Calculated properties

Formula	Case	Method	Remark	Result
monoclinic HfO2(001) after amination, bearing bridging NH2 at 3.8 nm⁻² and bridging OH at 3.8 nm⁻²	band of the Hf-N stretch of NH bonded to three Hf (mixed with the bend of NH bonded to three Hf; the higher in wavenumber of 2 such; one mode per cell) at the reacting site after the step N-H* + HfCl4 → N-HfCl3* + HCl, 1.1 nm² cell	DFT (PBEsol)	not checked against measurements; the product may have lower forms; rough, from few k-points	infrared intensity (per cell, summed over both in-plane directions) 4.9 km/mol
SiO2 on Si(110)	O atom (bonded to 2 Si at 1.62 to 1.66 Å with an angle of 155°; 2.9 Å from the defect's centre; 0.4 Å into the amorphous SiO2 from the interface) at a Si dangling bond (backed by two O and one Si) with added NH2 (charge 0; 1.7 Å into the amorphous SiO2 from the interface) in a stack	HSE06 ΔSCF	atoms' shifts narrowly missed their lab check; one small model of the interface	core-level O 1s binding-energy shift (relative to the mean line inside the amorphous SiO2 without the defect) -0.73 eV
perovskite-structured PbTiO3	(110) film at -2% biaxial strain, space group Pm	DFT (PBEsol)	not checked against measurements	strain energy relative to the stress-free cell 21.9 meV per formula unit; mean in-plane stress (positive if tensile) -1.8 GPa
gas-phase formation of GaH2F and HF from GaHF2 and H2 by protonolysis	-	transition-state theory with Eckart tunneling on r²SCAN-D4//ωB97X-D3(BJ)	the same calculation in ωB97M-V missed its lab check on rates	log10 of the rate constant in cm³ molecule⁻¹ s⁻¹ (100 °C, high-pressure limit) -24.5; log10 of the rate constant in cm³ molecule⁻¹ s⁻¹ (200 °C, high-pressure limit) -21.8; log10 of the rate constant in cm³ molecule⁻¹ s⁻¹ (300 °C, high-pressure limit) -20.0; log10 of the rate constant in cm³ molecule⁻¹ s⁻¹ (400 °C, high-pressure limit) -18.7